DFT results

We ran r²SCAN+rVV10 on a neutral Pb atom on Si's site in H-covered Si(001)-2×1, strained by +1.5% in its plane (2.44 nm² cell) (remark: this method missed its lab check) and found that its sixth-layer segregation energy, referenced to the ninth layer, negative if favourable is -0.02 eV.